Calculated properties

Ta$_{3}$WCo$_{2}$ [No. 42], -1.5% biaxial strain in the (001) plane by r2SCAN meta-GGA -> maximum distance from W to its first-shell neighbors 3.241 angstrom, strain perpendicular to the (001) plane 1.643 %
TaW$_{3}$Mo$_{4}$ [No. 47], -0.75% biaxial strain in the (100) plane by r2SCAN meta-GGA -> maximum distance from W to its first-shell neighbors 2.747 angstrom, strain perpendicular to the (100) plane 0.472 %